Simulation summary

scandium rhodium aluminum boride Sc<sub>2</sub>Rh<sub>5</sub>AlB<sub>2</sub> in #127, boron-site phosphorus, 1 in 8 by PET-OMat-S (machine-learned potential) → substitution energy 0.0 eV
Mg2ZrO4 in Fd-3m, neutral O vacancy, 28-atom cell, from the pure elements by MACE-MPA-0 (machine-learned potential) → formation enthalpy 6.6 eV
cubic Laves phase PuIr<sub>2</sub>, plutonium-site tungsten, 1 in 8 by DFT (PBEsol) → substitution energy 3.6 eV
La4Ag3Zn in P4/mmm, Au substituting for Zn, 1 in 4 by PET-OMAD-S (machine-learned potential) → substitution energy -1.0 eV
Sr<sub>3</sub>VSi<sub>2</sub>O<sub>8</sub> in #164, neutral silicon vacancy, 42-atom cell, from the pure elements by DFT (PBEsol) → formation enthalpy 3.4 eV
cesium silver lead chloride Cs<sub>2</sub>AgPbCl<sub>6</sub> in #87, neutral lead vacancy, 40-atom cell by optB88-vdW (remark: doubtful: the average over energy may be far from the value at the Fermi level itself, and can even change the other way) → electronic DOS in a window of about ±0.4 eV centered on the Fermi energy 0.181 states/eV per atom
CsH<sub>2</sub>I in #59 by DFT (r2SCAN) (remark: doubtful) → hole effective mass (harmonic mean over directions) 2.380 m0
Sc-Zr-In compound ScZr<sub>4</sub>In in #65, (010)-oriented surface, 21.2 Å film by DFT (r2SCAN) → electronic DOS in a window of about ±0.2 eV centered on the Fermi energy 1.329 states/eV per atom
Bi3Te2S in P-3m1, Se substituting for Te (6-fold site), 6.25% Se by r²SCAN+D3(BJ) → a 4.312 Å, cell parameter along the c axis 23.83 Å, avg. dopant–NN distance (6 neighbors) 3.154 Å, per-atom volume change ΔV/V<sub>0</sub> -0.707 %
strontium ruthenium oxide Sr<sub>2</sub>Ru<sub>3</sub>O<sub>8</sub> in #12, neutral strontium vacancy, 26-atom cell, from the pure elements by hybrid DFT (HSE06) (remark: doubtful: it includes the strain energy of another functional's geometry) → formation enthalpy 7.8 eV
strontium ruthenium rhodium silicide Sr<sub>2</sub>RuRhSi<sub>2</sub> in #115, neutral antisite rhodium on the silicon sublattice, 24-atom cell by DFT (r2SCAN) → electronic DOS in a window of about ±0.4 eV centered on the Fermi energy 0.492 states/eV per atom
Ti-W-Cu-Al compound Ti<sub>2</sub>WCuAl<sub>8</sub> in #38 by hybrid DFT (HSE06) → electronic DOS in a window of about ±0.4 eV centered on the Fermi energy 0.320 states/eV per atom